Task: estimate the transition-state theory on rev-vdW-DF2//r²SCAN+rVV10 result for PCl3 adsorbed on dried non-crystalline SiO2 featuring exposed, strained Si sites and free OH groups at an areal density of 1.4 nm⁻² (A = 1.45 nm², P = 10 Pa) (remark: not checked against measurements; one patch of a glass that a learned potential made; the slab has a lower form).
Answer: log10 θ_eq of the intact molecule at 250 °C, neglecting reactions -7.7